Compound, Space group, Functional, Result
tetragonal Ca1 Rh2 Ti2, I4/mmm, r²SCAN, V_zz(Ca) 0.81 ×10²¹ V/m²; electric field gradient asymmetry η at the calcium nucleus 0.00; abs(C_Q) for Ca 0.802 MHz; highest-frequency Ca NQR line 0.172 MHz; V_zz(Ti) 3.41 ×10²¹ V/m²; electric field gradient asymmetry η at the titanium nucleus 0.00
cubic Be1 Rh1, Pm-3m, r²SCAN, elastic constant C11 406 GPa; elastic constant C12 136 GPa; elastic constant C44 100 GPa